DFT-LDA predicts that HfSn3S3Se5 (No. 156) (remark: doubtful: it includes the strain energy of another functional's geometry) has an E_form of -0.65 eV/atom.